Computed values

According to AM05, AlCu2Pt (No. 119) has a volume of 13 Å³ per atom.